Simulation summary

Within PBEsol (partly with r²SCAN force constants) + T-matrix and Boltzmann transport, interstitial phosphorus in 3C-SiC (F$\bar{4}$3m) (q = +5, defect density 1×10²⁰ cm⁻³, without phonon-carrier scattering) (remark: the same calculation in r2SCAN missed its lab check on dopants that give free carriers; the defect's scattering is probably a little low) is found to have an average phonon-defect scattering rate at 2 THz of 1.2 ns⁻¹, an average phonon-defect scattering rate at 3 THz of 12 ns⁻¹, an average phonon-defect scattering rate at 4 THz of 180 ns⁻¹, an average phonon-defect scattering rate at 6 THz of 94 ns⁻¹, an average phonon-defect scattering rate at 8 THz of 190 ns⁻¹ and an average phonon-defect scattering rate at 12 THz of 230 ns⁻¹. A substitutional lanthanum impurity at the gallium site in ZnInGaO$_4$ (R3m) (modeled as ordered, uncharged defects at 1E20/cm³) was studied in PBEsol (partly with r²SCAN force constants) + T-matrix and Boltzmann transport (remark: the same calculation in r2SCAN missed its lab check; the real, disordered material conducts heat much less well), where its average phonon-defect scattering rate at 0.5 THz equals 0.024 ns⁻¹, its average phonon-defect scattering rate at 1 THz equals 0.60 ns⁻¹, its average phonon-defect scattering rate at 1.5 THz equals 8.1 ns⁻¹, its average phonon-defect scattering rate at 2 THz equals 190 ns⁻¹, its average phonon-defect scattering rate at 3 THz equals 55 ns⁻¹ and its average phonon-defect scattering rate at 4 THz equals 46 ns⁻¹. Within r²SCAN + T-matrix and Boltzmann transport, a substitutional manganese impurity at the aluminum site in wurtzite AlN (P6$_3$mc) (defect conc. 1E20/cm3, q = -1, 5 unpaired e⁻, excl. free-carrier scattering) (remark: this method missed its lab check on dopants that give free carriers; the defect's scattering is probably a little low; leaves out scattering by the defect's spin or reorientation) is found to have an average phonon-defect scattering rate at 2 THz of 0.38 ns⁻¹, an average phonon-defect scattering rate at 3 THz of 3.2 ns⁻¹, an average phonon-defect scattering rate at 4 THz of 31 ns⁻¹, an average phonon-defect scattering rate at 6 THz of 150 ns⁻¹, an average phonon-defect scattering rate at 8 THz of 81 ns⁻¹ and an average phonon-defect scattering rate at 12 THz of 94 ns⁻¹. A substitutional oxygen dopant in C (Fd$\bar{3}$m) (q = +2, defect density 1×10²⁰ cm⁻³, without phonon-carrier scattering) was studied in r²SCAN + T-matrix and Boltzmann transport (remark: this method missed its lab check on dopants that give free carriers), where its average phonon-defect scattering rate at 4 THz equals 2.1 ns⁻¹, its average phonon-defect scattering rate at 6 THz equals 26 ns⁻¹, its average phonon-defect scattering rate at 8 THz equals 630 ns⁻¹, its average phonon-defect scattering rate at 12 THz equals 51 ns⁻¹, its average phonon-defect scattering rate at 16 THz equals 74 ns⁻¹ and its average phonon-defect scattering rate at 24 THz equals 77 ns⁻¹. A substitutional platinum dopant in Si-I (charge state +1, 1 unpaired electron, free-carrier scattering neglected, defect concentration 1 × 10²⁰ cm⁻³) was studied in PBEsol (partly with r²SCAN force constants) + T-matrix and Boltzmann transport (remark: the same calculation in r2SCAN missed its lab check on dopants that give free carriers; leaves out scattering by the defect's spin or reorientation; rough, as its electronic state depends on the k-points), where its average phonon-defect scattering rate at 1 THz equals 5.7 ns⁻¹, its average phonon-defect scattering rate at 1.5 THz equals 200 ns⁻¹, its average phonon-defect scattering rate at 2 THz equals 460 ns⁻¹, its average phonon-defect scattering rate at 3 THz equals 170 ns⁻¹, its average phonon-defect scattering rate at 4 THz equals 120 ns⁻¹ and its average phonon-defect scattering rate at 6 THz equals 110 ns⁻¹. A substitutional bismuth impurity at the zinc site in B4 ZnO (q = +1, defect density 1×10²⁰ cm⁻³, without phonon-carrier scattering) was studied in r²SCAN + T-matrix and Boltzmann transport (remark: this method missed its lab check on dopants that give free carriers; the defect's scattering is probably a little low; the longest shear waves are probably too slow), where its average phonon-defect scattering rate at 0.5 THz equals 0.49 ns⁻¹ and its average phonon-defect scattering rate at 1 THz equals 20 ns⁻¹. Within r²SCAN + T-matrix and Boltzmann transport, a substitutional fluorine impurity at the nitrogen site in wurtzite GaN (q = +2, defect density 1×10²⁰ cm⁻³, without phonon-carrier scattering) (remark: this method missed its lab check on dopants that give free carriers; the defect's scattering is probably a little low) is found to have an average phonon-defect scattering rate at 1 THz of 0.059 ns⁻¹, an average phonon-defect scattering rate at 1.5 THz of 0.35 ns⁻¹, an average phonon-defect scattering rate at 2 THz of 1.5 ns⁻¹, an average phonon-defect scattering rate at 3 THz of 44 ns⁻¹, an average phonon-defect scattering rate at 4 THz of 82 ns⁻¹ and an average phonon-defect scattering rate at 6 THz of 71 ns⁻¹. Within HSE06 (partly with r²SCAN force constants) + T-matrix and Boltzmann transport, interstitial aluminum in zinc-blende GaAs (q = +1, defect density 1×10²⁰ cm⁻³, without phonon-carrier scattering) (remark: the same calculation in r2SCAN missed its lab check on dopants that give free carriers; the defect's scattering is probably a little low) is found to have an average phonon-defect scattering rate at 0.5 THz of 0.036 ns⁻¹, an average phonon-defect scattering rate at 1 THz of 0.84 ns⁻¹, an average phonon-defect scattering rate at 1.5 THz of 17 ns⁻¹, an average phonon-defect scattering rate at 2 THz of 88 ns⁻¹, an average phonon-defect scattering rate at 3 THz of 67 ns⁻¹ and an average phonon-defect scattering rate at 4 THz of 100 ns⁻¹. Within r²SCAN + T-matrix and Boltzmann transport, a substitutional fluorine impurity at the oxygen site in α-Al$_2$O$_3$ (R$\bar{3}$c) (q = +1, defect density 1×10²⁰ cm⁻³, without phonon-carrier scattering) (remark: this method missed its lab check on dopants that give free carriers; the defect's scattering is probably a little low) is found to have an average phonon-defect scattering rate at 2 THz of 0.15 ns⁻¹, an average phonon-defect scattering rate at 3 THz of 0.82 ns⁻¹, an average phonon-defect scattering rate at 4 THz of 2.9 ns⁻¹, an average phonon-defect scattering rate at 6 THz of 21 ns⁻¹, an average phonon-defect scattering rate at 8 THz of 48 ns⁻¹ and an average phonon-defect scattering rate at 12 THz of 78 ns⁻¹. A substitutional yttrium dopant in diamond-cubic Ge (1×10²⁰ cm⁻³ defects in the +1 charge state, Y displaced from the lattice site on relaxation, without phonon–carrier scattering) was studied in HSE06 (partly with r²SCAN force constants) + T-matrix and Boltzmann transport (remark: the same calculation in r2SCAN missed its lab check on dopants that give free carriers; from a small supercell, whose images affect the defect strongly; rough, as an atom is too loosely held to be harmonic), where its average phonon-defect scattering rate at 0.5 THz equals 0.34 ns⁻¹, its average phonon-defect scattering rate at 1 THz equals 13 ns⁻¹, its average phonon-defect scattering rate at 1.5 THz equals 58 ns⁻¹, its average phonon-defect scattering rate at 2 THz equals 150 ns⁻¹, its average phonon-defect scattering rate at 3 THz equals 100 ns⁻¹ and its average phonon-defect scattering rate at 4 THz equals 41 ns⁻¹. Within HSE06 (partly with r²SCAN force constants) + T-matrix and Boltzmann transport, a substitutional copper impurity at the boron site in cubic BAs (q = -2, defect density 1×10²⁰ cm⁻³, without phonon-carrier scattering) (remark: the same calculation in r2SCAN missed its lab check on dopants that give free carriers) is found to have an average phonon-defect scattering rate at 1.5 THz of 0.40 ns⁻¹, an average phonon-defect scattering rate at 2 THz of 1.7 ns⁻¹, an average phonon-defect scattering rate at 3 THz of 53 ns⁻¹, an average phonon-defect scattering rate at 4 THz of 110 ns⁻¹, an average phonon-defect scattering rate at 6 THz of 68 ns⁻¹ and an average phonon-defect scattering rate at 8 THz of 47 ns⁻¹. Within PBEsol (partly with r²SCAN force constants) + T-matrix and Boltzmann transport, a substitutional arsenic impurity at the boron site in c-BN (1 × 10²⁰ neutral defects per cubic centimeter) (remark: the same calculation in r2SCAN missed its lab check; from a small supercell, whose images affect the defect strongly) is found to have an average phonon-defect scattering rate at 3 THz of 1.3 ns⁻¹, an average phonon-defect scattering rate at 4 THz of 5.6 ns⁻¹, an average phonon-defect scattering rate at 6 THz of 170 ns⁻¹, an average phonon-defect scattering rate at 8 THz of 340 ns⁻¹, an average phonon-defect scattering rate at 12 THz of 220 ns⁻¹ and an average phonon-defect scattering rate at 16 THz of 170 ns⁻¹.